Calculations on a Si atom (bonded to 2 F, and to 2 Si of the surface) of intact adsorbed SiF2 on bare NiSi(010), in the setting Pnma, whose b is the shortest axis (coverage 0.89 per nm²) with r2SCAN ΔSCF on r2SCAN+rVV10 geometries (remark: not checked against measurements; the thin slab distorts; the surface is metastable, as it has a lower form; at best metastable, as a reacted form is lower) yield a XPS chemical shift of Si 2p3/2 vs. Si bonded to 2 F in SiF<sub>2</sub>(g) (adsorbate-free surface work function added) of -4.48 eV, an initial-state Si 2p3/2 binding energy shift (vs. Si bound to 2 F in gaseous SiF<sub>2</sub>, work function of the adsorbate-free surface added) of -0.22 eV and a final-state (FS) term of the Si 2p3/2 CLS (ref. Si bound to 2 F in SiF<sub>2</sub> gas, adsorbate-free surface WF added) of -4.26 eV.
With RPBE ΔSCF on r2SCAN+rVV10 geometries, we obtain for a Si atom (bonded to 2 H and 2 I, and to N of the surface) of intact adsorbed SiH2I2 on distorted, bare (100) slab of cubic TaN (θ = 0.65 nm⁻²) (remark: not checked against measurements; the thin slab distorts; the surface is metastable, as it has a lower form; the slab is probably too thin, so it may be 0.4 eV off; at best metastable, as a reacted form is lower) a work-function-corrected Si 2p3/2 BE shift (adsorbate-free surface Φ added) relative to Si coordinated by 2 H and 2 I in gas-phase SiH<sub>2</sub>I<sub>2</sub> of -2.94 eV.
Calculations on a Si atom (in Cl2HSi; bonded to H and 2 Cl, and to O of the surface) of reacted SiHCl3 (split into Cl2HSi (on O) and Cl (on In)) on uncovered (111) face of In<sub>2</sub>O<sub>3</sub> in its bixbyite form (θ = 0.56 nm⁻²) with PBEsol ΔSCF on r2SCAN+rVV10 geometries (remark: not checked against measurements; other products may be lower) yield a Si 2p3/2 XPS chemical shift with respect to Si bound to H and 3 Cl in gas-phase SiHCl<sub>3</sub> of -1.33 eV.
Calculations on a Si atom (bonded to 3 F, and to Cu of the surface) of intact adsorbed SiF3 on clean Cu(111) (θ = 1.14 nm⁻²) with PBEsol ΔSCF on r2SCAN+rVV10 geometries (remark: not checked against measurements) yield a XPS chemical shift of Si 2p3/2 vs. Si bonded to 4 H in SiH<sub>4</sub>(g) (adsorbate-free surface work function added) of -0.56 eV.